| Crystal | Case | Functional | Mode kinetic energy fraction on the defect N | Kinetic energy distribution (KED) fraction for one gallium atom 1.98 Å from the defect's nitrogen | Mode kinetic energy fraction on the defect P | Kinetic energy distribution (KED) fraction for one gallium atom 2.15 Å from the defect's phosphorus | Kinetic energy distribution (KED) fraction for one gallium atom 2.04 Å from the defect's nitrogen | Angle between the c axis and the displacement of the defect N atom [deg] |
|---|---|---|---|---|---|---|---|---|
| GaN | (N_{i}–P_{N}) defect complex, charge -1, C1 symmetry, local vibrational mode: the 2nd highest of 3 found about its light atoms, in a phonon gap | r2SCAN meta-GGA | 0.59 | 0.08 | 0.07 | 0.03 | 0.02 | 58 |